{"compound": "L10 NiPd", "system": "P4/mmm configuration, 67% heteroatomic pairs", "method": "MEAM (force field)", "energy relative to the P4/mmm order with 22% unlike pairs [meV/atom]": -14.77}